{"formula": "ZnInGaO₄", "sg": "R3m, #160", "case": "lithium in an interstitial position", "xc": "HSE06 + a hydrogenic model with r2SCAN's band mass", "remark": "a lower state may be missing; the host's gap may be too narrow; this method missed its lab check", "trap level E_t − E_v (1+/0) [eV]": 3.03, "trap depth E_c − E_t (1+/0) [eV]": 0.03}
{"formula": "zincblende SiGe", "case": "pair made of hydrogen in an interstitial position and a vacant silicon site, an ordered alloy, charge 0, spin 1/2, about Cs symmetry, nucleus: Ge with 4 Si at 2.40 to 2.41 Å, 3.96 Å from the atom with the most spin, mean of 2 alike", "xc": "r2SCAN on HSE06 geometries", "remark": "the isotropic part lacks core polarization", "isotropic component of the germanium-73 hyperfine tensor [MHz]": -11.7, "⁷³Ge anisotropic hf coupling A_aniso (A∥ = A_iso + 2A_aniso) [MHz]": -2.32}
{"formula": "H_i close to the Si(110)–SiO₂ boundary", "case": "bonded to 1 O (charge +1) or 1 Si (charge -1), 0.0 Å into Si from interface 2", "xc": "HSE06 hybrid DFT", "remark": "one site in one model; a metastable level; a charge may be bound only by the small cell; this method missed its lab check", "thermodynamic transition level ε(0/-1) relative to the Si valence band maximum [eV]": 0.58, "(0/-1) charge transition level below the CBM of Si [eV]": 0.54, "trap energy E_T − E_V for the 0/-1 transition, with respect to the a-SiO₂ valence band [eV]": 4.18, "conduction band minimum of amorphous SiO₂ minus the (0/-1) charge transition level [eV]": 3.29}
{"formula": "amorphous phase of In-Ga-Zn-O with 4:2:3 cation stoichiometry", "case": "O atom (bonded to 4 Zn; 3.75 Å from the defect) at an O vacancy holding one H (charge +1; as H on metal; the missing O was bonded to 1 In, 1 Ga and 1 Zn; nearest metals Ga at 2.0 Å, Zn at 2.0 Å, In at 2.2 Å, In at 3.2 Å and In at 3.3 Å)", "xc": "r2SCAN meta-GGA", "remark": "such values missed their lab check; a learned potential made the glass; includes a lasting rearrangement of the glass", "oxygen-17 quadrupolar coupling C_Q [MHz]": 1.61, "EFG asymmetry parameter η": 0.79}
{"formula": "monoclinic HfO₂", "case": "substitutional technetium on the hafnium site, spin-polarized, total moment 0 μB at charge state +3 and 1 μB at charge state +2", "xc": "HISS", "remark": "such values missed their lab check", "emission linewidth at 0 K for electron capture by the +3 charge state [eV]": 0.53}
{"formula": "isolated system of one neutral boron atom and one neutral titanium atom", "case": "lowest potential curve found, separated-atom asymptote set to zero", "xc": "scalar-relativistic ωB97M-V", "remark": "not checked against measurements", "pair interaction energy at an interatomic distance of 0.1 Å [eV]": 8163.0, "pair interaction energy at an interatomic distance of 0.125 Å [eV]": 5740.7, "pair interaction energy at an interatomic distance of 0.15 Å [eV]": 4245.4, "pair interaction energy at an interatomic distance of 0.2 Å [eV]": 2524.0, "pair interaction energy at an interatomic distance of 0.25 Å [eV]": 1593.7, "pair interaction energy at an interatomic distance of 0.3 Å [eV]": 1052.3}
{"formula": "non-crystalline Si₃N₄ with 4.3 surface NH₂ and 4.3 surface NH per square nanometer", "case": "reaction NH2* + Hacac → acac* + NH3 (Hacac = acetylacetone (enol)), 1.16 nm² supercell, gas pressure 10 Pa", "xc": "transition-state theory on HSE06-D3(BJ)//r2SCAN+rVV10", "remark": "r2SCAN+rVV10 missed its lab check on sticking probabilities; a higher saddle may lie on the way; an upper limit; its edge-sharing tetrahedra may be unusually reactive; one patch of a glass that a learned potential made; the slab has a lower form", "Arrhenius activation energy for reaction from the adsorbed state (250 °C) [eV]": 0.89, "common logarithm of the forward reaction rate coefficient (per second, from the adsorbed state) at 250 °C": 3.0, "log10 of the reactive sticking probability at 250 °C": -8.2}
{"formula": "fluorinated β-Ga₂O₃ (010) surface with an F coverage of 11.6 nm⁻²", "case": "reaction GaI2* + F* + SiI4(g) → GaI3* + SiFI3(g) at a top Ga atom (originally bonded to 3 F and 2 O), 1.37 nm² surface cell", "xc": "r2SCAN+rVV10", "remark": "not checked against measurements; a state may be metastable; the surface is metastable, as it has a lower form", "reaction energy of the ligand's uptake [eV]": -0.62}
{"formula": "wurtzite-type GaN with scandium substituted on 33.3% of the cation sites", "case": "(0001) growth plane, -3% biaxial strain, disorder represented by a single quasi-random Ga₃₂Sc₁₆N₄₈ supercell", "xc": "r2SCAN+rVV10", "remark": "not checked against measurements", "unit-cell edge length a [Å]": 3.200, "lattice constant c [Å]": 5.346}
{"formula": "pristine p(2×2)-reconstructed Si(100) with buckled dimers", "case": "O atom (bonded to C and Si, and to Si of the surface) of intact adsorbed Si(OEt)4, coverage 0.85 × 10¹⁴ cm⁻²", "xc": "r2SCAN ΔSCF on r2SCAN+rVV10 geometries", "remark": "not checked against measurements; at best metastable, as a reacted form is lower", "O 1s core-level shift (CLS) referenced to O bonded to C and Si in gas-phase tetraethoxysilane [eV]": 1.37, "initial-state part of the O 1s shift (relative to O bonded to C and Si in gaseous Si(OEt)4) [eV]": 3.58, "final-state (screening) part of the O 1s shift (relative to O bonded to C and Si in gaseous Si(OEt)4) [eV]": -2.21}
{"formula": "sulfur at the coincidence-lattice interface of molybdenum (110) with the (0001) face of β-phase Si₃N₄", "case": "area per solute 1.05 nm², supercell with 15:2 surface cells, rotation angle 19.5°, in-plane strains in Si₃N₄ of 3.6% and 1.5%", "xc": "GGA-PBEsol", "remark": "not checked against measurements; an idealized interface, with no sites tried inside the Si3N4", "segregation energy at the most stable site, relative to a substitutional site in bulk Mo (negative = favorable segregation) [eV]": -2.18}
{"formula": "the gas-phase addition Ta((CH3)3CN)(N(CH3)2)3 + H2 → TaH((CH3)3CNH)(N(CH3)2)3", "xc": "ωB97M-V//ωB97X-D3(BJ)", "Eckart tunneling coefficient of the highest-lying transition state at 100 °C": 6.6, "Eckart tunneling coefficient of the highest-lying transition state at 200 °C": 2.8, "Eckart tunneling coefficient of the highest-lying transition state at 300 °C": 2, "Eckart tunneling coefficient of the highest-lying transition state at 400 °C": 1.6}